DFT results

Calculations on the (010) face of AlAsSZn in Pmn21 with r2SCAN yield a surface energy per unit area of 0.45 J/m^2.

Calculations on the (110) surface of cubic perovskite BaNbO3 in Pm-3m with r2SCAN+rVV10 yield a surface energy per unit area of 1.76 J/m^2.

Calculations on the (111) face of Br2PdTe in P-1 with r2SCAN+rVV10 yield a surface energy per unit area of 0.26 J/m^2.

With r2SCAN, we obtain for the (310) surface of Ag2CdSiS4 in Pna21 (remark: perhaps lowered by a distortion) a surface energy per unit area of 0.34 J/m^2.

Calculations on the (100) face of La2LiNbO6 in P21/c with r2SCAN yield a surface energy per unit area of 0.94 J/m^2.

Calculations on the (10-11) face of Fe8TaZr3 in R3m with r2SCAN yield a surface energy per unit area of 2.44 J/m^2.

With r2SCAN, we obtain for the (100) surface of Mg2Pd5Al in Pbam a surface energy per unit area of 1.63 J/m^2.

Calculations on the (301) face of Ag8In in I4/mmm with r2SCAN yield a surface energy per unit area of 0.87 J/m^2.